Computed values

Calculations on a titanium monovacancy in antiferrodistortive strontium titanate (charge -1, spin 1/2, about C1 symmetry, nucleus: O with 1 O at 1.32 Å, 1 Ti at 2.39 Å and 4 Sr at 2.74 to 2.84 Å, 1.32 Å from the atom with the most spin) with PBEsol on HSE06 geometries (remark: this charge is never the stable one; the state is in doubt; some of the distortion may be the host's own; the sign means little, as η is near 1) yield an oxygen-17 quadrupole coupling constant (QCC) of 13.6 MHz. Calculations on an O atom (bonded to 2 In and 1 Ga; 3.27 Å from the defect) at an O vacancy holding one H (charge +1; as H on metal; the missing O was bonded to 2 In and 1 Zn; nearest metals In at 2.0 Å, In at 2.2 Å, Zn at 2.6 Å, Ga at 3.4 Å and Ga at 3.6 Å) in amorphous InGaZnO₄ with r2SCAN meta-GGA (remark: not checked against measurements; a learned potential made the glass; includes a lasting rearrangement of the glass; without the cell's charged background, about 0.2 eV higher per unit of positive charge; with the core hole its sign may differ) yield an O 1s binding energy shift without final-state effects, relative to the O average in the defect-free film of 0.09 eV and an initial-state contribution to the O 1s binding energy shift, referenced to the same atom with no defect present of 0.02 eV. With scalar-relativistic PBE0, we obtain for an isolated neutral Kr–Xe atom pair (zero of energy at infinitely separated atoms, lowest electronic state obtained) (remark: the same calculation in r2SCAN missed its lab check on noble gases' repulsion below 80 eV) a potential energy of interaction with the atoms 2.2 Å apart of 6.771 eV, a potential energy of interaction with the atoms 2.4 Å apart of 3.773 eV, a potential energy of interaction with the atoms 2.6 Å apart of 2.063 eV, a potential energy of interaction with the atoms 2.8 Å apart of 1.104 eV, a potential energy of interaction with the atoms 3 Å apart of 0.576 eV and a potential energy of interaction with the atoms 3.25 Å apart of 0.245 eV. With harmonic transition-state theory on rev-vdW-DF2, we obtain for the reaction MoHCp2* → MoCp2* + H* on Mo(321) (remark: this method missed its lab check on barriers) a log10 kf(200 °C) in s⁻¹ of 12.5, a log10 kf(300 °C) in s⁻¹ of 12.5, a log10 kf(400 °C) in s⁻¹ of 12.6 and a 300 °C reverse rate constant per site at unit coverages, log10(k/s⁻¹) of 10.3. With r²SCAN+rVV10, we obtain for the band of the bend of NH bonded to two Si (the higher in wavenumber of 2 such; one mode per cell) at the reacting site before the step N-H* + Hf(NEtMe)4 → N-Hf(NEtMe)3* + HNEtMe on β-Si₃N₄(0001) with 6.0 NH₂/nm² and 6.0 NH/nm² (A_cell = 1.5 nm²) (remark: such values missed their lab check in r2SCAN+rVV10) a harmonic frequency ω of 1221 cm^-1 and a harmonic wavenumber ν̃ of the deuterated analogue (D instead of H) of 1052 cm^-1. Calculations on NH₃ on NH/Rh(111) at a precoverage of 7.9 NH/nm² (lateral cell area: 1.01 nm²) with optB88-vdW//rev-vdW-DF2 (remark: the same calculation in rev-vdW-DF2 missed its lab check on clean surfaces) yield an energy of adsorption (negative = exothermic) of -0.36 eV. With LAK on r²SCAN geometries, we obtain for an In atom (bonded to 6 O; 3.60 Å from the defect) at an O vacancy holding one H (charge -1; as H on metal; the missing O was bonded to 1 In, 1 Ga and 1 Zn; nearest metals Ga at 1.8 Å, Zn at 2.0 Å, In at 2.5 Å, Zn at 3.0 Å and Zn at 3.3 Å) in amorphous In-Ga-Zn oxide (In:Ga:Zn = 2:1:2) (remark: such values missed their lab check, which had only other elements; a learned potential made the glass; it may ionize in a larger cell; metals trap two of the electrons, and in HSE06 such forms are almost never as stable as charge +1; includes a lasting rearrangement of the glass) a ¹¹⁵In NMR quadrupolar coupling parameter C_Q of -152 MHz. With r²SCAN with HSE06 band edges, we obtain for an aluminum interstitial in diamond-cubic germanium (remark: a lower state may be missing; this method missed its lab check) a most positive stable charge state of 1 e and a lowest stable defect charge state of 0.00 e. Calculations on La on In's site in bixbyite In2O3 (space group Ia-3) (C2-symmetric In site, neutral, 1e20 defects/cm³) with PBEsol (partly with r²SCAN force constants) + T-matrix and Boltzmann transport (remark: the same calculation in r2SCAN missed its lab check) yield a phonon thermal conductivity at 200 K of 18.3 W/m-K, a phonon thermal conductivity at 400 K of 8.44 W/m-K and a phonon thermal conductivity at 600 K of 5.75 W/m-K. Calculations on gallium-site arsenic in wurtzite gallium nitride (space group No. 186) (charge +1, spin 1/2, about C3v symmetry, nucleus: Ga with 4 N at 1.93 to 1.99 Å, 5.17 Å from the atom with the most spin, mean of 3 alike) with PBEsol on HSE06 geometries (remark: this charge is never the stable one; the isotropic part lacks core polarization) yield a ⁶⁹Ga isotropic hyperfine coupling of 37.2 MHz and a b(⁶⁹Ga) (axial hf term, A∥ = a + 2b) of 3.67 MHz. Calculations on an O atom (bonded to 2 Ga; 3.75 Å from the defect) at interstitial H (charge +1; as a hydroxyl; nearest metals Ga at 2.5 Å, Zn at 2.6 Å, Ga at 2.8 Å, Ga at 3.4 Å and Zn at 3.5 Å) in Ga-Zn-O in the amorphous phase (Ga:Zn at. ratio 5:1) with LAK on r²SCAN geometries (remark: such values missed their lab check; a learned potential made the glass; includes a lasting rearrangement of the glass) yield a NQCC C_Q for ¹⁷O of -4.69 MHz. With r2SCAN meta-GGA, we obtain for silicon-site hafnium paired with interstitial oxygen in α-quartz silica (space group No. 154) (defect charge -2, C1 point symmetry) an O–Si bond length at the defect of 1.689 Å and a net μ_spin of 0 Bohr magnetons. Calculations on one HCl molecule in amorphous Si₄₆N₃₂C₂₆H₂₈ (SiCN:H, [H] = 21 at.%) with rev-vdW-DF2 on r²SCAN+rVV10 geometries (remark: not checked against measurements; the glass is a bond-switching model; for the intact gas, which may also react with the glass; may be too low, as a cell with no path isn't counted; in some cells counted from a lower form of the glass) yield a barrier to diffusion (highest point of the easiest path through the glass, relative to the lowest site, median from one cell) of 1.55 eV. With ωB97X-D3(BJ), we obtain for gaseous TaMe4⁺ (singlet, cation of: tetramethyltantalum) a zero-point vibrational energy (ZPVE) of 3.761 eV. Calculations on the reaction Ru(PhEt)(chd)* + O* → Ru(cyclo[CH2CHCHCHCHCH])(PhEt)* + OH* on Ru(0001) (PhEt: ethylbenzene, chd: 1,3-cyclohexadiene) with rev-vdW-DF2 (remark: this method puts whole depositions too far uphill) yield a ΔE_rxn (species adsorbed separately) of -1.47 eV. Calculations on hydrolytic cleavage of the germanium–silicon bond of the SiGe model compound Ge(SiH₃)(OH)₂-SiH₃ facilitated by aqueous NH₃ (explicit solvation by 3 further H2O, 1 mol dm⁻³ etchant, by an associative mechanism) with PBE0-D3(BJ)/SMD//B3LYP-D4 (remark: this method missed its lab check; ωB97M-V's barriers for Ge and SiGe are far above those from measured etch rates) yield a ΔG‡ at 25 °C (maximum rise in G from the reactants or any prior minimum) of 103.3 kJ/mol and a log10 of the pseudo-first-order Eyring rate constant per bond in s⁻¹ at 25 °C and 1 mol/L etchant of -5.3. Calculations on substitutional In at the Ir site 0.8 Å below the Si-terminated IrSi(011) surface (axis convention b < a < c, In relaxes away from the substitutional site) with RPBE on rescaled rev-vdW-DF2 geometries (remark: the same calculation in rev-vdW-DF2 missed its lab check on pure metals) yield a substitution energy of In for Ir (In referenced to gas-phase InH₃ minus 3/2 H₂, Ir to solid Ir) of -1.11 eV. With r²SCAN+rVV10//rev-vdW-DF2, we obtain for the reaction Ni(iPr-dad)2(g) + 2 SiH4(g) → NiSi2(s) + iPr-dad(g) + CH3CHCH2(g) + CH2CCH2(g) + 2 HCN(g) + 6 H2(g) (iPr-dad: 1,4-diisopropyl-1,4-diazabutadiene) (remark: this method missed its lab check, putting depositions too far uphill) an E_elec(products) − E_elec(reactants) of 5.63 eV, a Gibbs free energy of reaction at 200 °C and 1 bar partial pressure of each gas of -0.96 eV, a Gibbs free energy of reaction at 300 °C and 1 bar partial pressure of each gas of -2.14 eV and a Gibbs free energy of reaction at 400 °C and 1 bar partial pressure of each gas of -3.32 eV. With r²SCAN+rVV10, we obtain for wurtzite AlN with Y on 8.33% of the cation sites, with the dopants confined to every second basal plane (stress-free, Al44Y4N48 cell) (remark: not checked against measurements) an a lattice parameter of 3.164 Å and a lattice parameter c of 5.027 Å. Calculations on a full inhibitor layer of thiophene (bound by thiophene → C4H3S* + ½ H2) on bare (111) face of copper (1.48 nm² periodic slab, molecular surface concentration 4.7 nm⁻²) with optB88-vdW//r²SCAN+rVV10 (remark: r2SCAN+rVV10 missed its lab check on layers' densities and losses; the full layer is unfavourable at 200 °C and 100 Pa) yield a layer-averaged reaction energy per molecule of -0.04 eV and a re-adsorption reaction energy of the least strongly bound molecule of 0.06 eV. Calculations on a Si vacancy with added 4 H near the interface of nitrided SiO2 on 4H-SiC(11-20) (site 2.2 Å into 4H-SiC from slab interface 1) with r2SCAN meta-GGA (remark: one site in one model; the defect moves or rebonds away from this site; not checked against measurements) yield a binding energy (positive if bound) relative to 4 separate atoms of interstitial H 6.8 Å into the 4H-SiC (Fermi level at the VBM of 4H-SiC) of 8.80 eV. With r²SCAN+rVV10, we obtain for MeNH2 adsorbed on amorphous Al2O3 with 7.2 OH per nm² (associative (non-dissociative) adsorption at 0.90 nm⁻²) (remark: not checked against measurements; one small patch, and a learned potential made the glass; the surface is metastable, as it has a lower form) an adsorption energy, defined as E(adsorbate/surface) − E(surface) − E(free adsorbate) of -1.44 eV. Calculations on gaseous MoCl3(OMe) (name: trichloro(methoxo)molybdenum) with ωB97M-V//ωB97X-D3(BJ) yield a positive-ion energy change on relaxing from the neutral's geometry of -0.40 eV and an E(anion, optimized) − E(anion, neutral geometry) of -0.98 eV. Calculations on L12 TaIr₃ (orientation-averaged, single crystal, diffuse surface scattering (p = 0)) with r²SCAN+SOC + a Boltzmann size-effect model (remark: not checked against measurements; its bulk resistivity comes from a calculation that missed its lab check) yield an electrical resistivity as a 5 nm thin film at 295 K of 22.6 μΩ·cm, an electrical resistivity as a 10 nm thin film at 295 K of 16.4 μΩ·cm, an electrical resistivity as a 20 nm thin film at 295 K of 12.9 μΩ·cm and an electrical resistivity as a 50 nm thin film at 295 K of 10.7 μΩ·cm.